Computed values

crystal & space group & system & theory & remark & highest-frequency Γ mode without LO–TO splitting [1/cm] \\
\hline
BaAl2O4 & P6322 & +3.6% shear strain between [1-100] and [0001] & DFT-r2SCAN & without LO-TO splitting & 956 \\
Sr$_{2}$Sc$_{3}$InO$_{8}$ & Cm & ε$_{biax}$ = +2.25% in the (100) plane, all other strains zero & SevenNet-0 (machine-learned potential) & without LO-TO splitting & 596 \\
Zr$_{2}$S & P6$_{3}$/mmc & +0.75% [0001] uniaxial strain & GFN1-xTB (tight binding) & without LO-TO splitting & 153 \\
Cu$_{2}$InAlSe$_{4}$ & I$\bar{4}$2m & - & DFT-PBEsol & without LO-TO splitting & 365 \\